MACE-MPA-0 (machine-learned potential) run on MgBi2O6 (P-421m) finished: lowest optical phonon at the zone centre (negative if imaginary) = 61.22 cm⁻¹